PET-OMat-S (machine-learned potential) predicts that L12 trinickel silicide has a lowest ω_opt(Γ) (< 0 if imaginary) of 191.2 cm^-1.